Calculated properties

Task: estimate the r2SCAN result for the recoil ejection of Ge from the surface of initially bare Ge(100), with buckled dimers (p(2×2)), then modified (added O: 1.6 per nm²) (kick along the outward normal to the Ge atom, which has 3 Ge-Ge and 2 Ge-O bonds to the surface and lies 0.82 Å below the highest atom, 1.28 nm² cell at 0 K).
Answer: mean length of its Ge-Ge bonds to the surface (before the kick) 2.61 Å, mean length of its Ge-O bonds to the surface (before the kick) 1.90 Å and mean Bader charge of the O bonded to it (before the kick) -1.19 e